Computed values

With HSE06, we obtain for Si on B's site next to Si on B's site in BN (space group F-43m) (in its lowest form at each charge) (remark: the pair may not be bound; not checked against measurements) a change in formation energy at a hydrostatic volume change of -1.5% (charge +2, Fermi level at the valence band top) of 535 meV, a change in formation energy at a hydrostatic volume change of +1.5% (charge +2, Fermi level at the valence band top) of -519 meV, a change in formation energy at -2% biaxial strain in the (001) plane in the most favourable orientation (charge +2, Fermi level at the valence band top) of 1317 meV, a change in formation energy at +2% biaxial strain in the (001) plane in the most favourable orientation (charge +2, Fermi level at the valence band top) of -716 meV, a change in formation energy at -1% strain under uniaxial stress along [110] in the most favourable orientation (charge +2, Fermi level at the valence band top) of 381 meV and a change in formation energy at +1% strain under uniaxial stress along [110] in the most favourable orientation (charge +2, Fermi level at the valence band top) of -180 meV.

With r2SCAN+rVV10//rev-vdW-DF2, we obtain for CO adsorbed on Al-terminated D023-ZrAl3(110) (remark: the same calculation in rev-vdW-DF2 missed its lab check on binding energies) a harmonic free energy of adsorption at 10 Pa (200 °C) of 0.08 eV, a harmonic free energy of adsorption at 10 Pa (300 °C) of 0.31 eV and a harmonic free energy of adsorption at 10 Pa (400 °C) of 0.53 eV.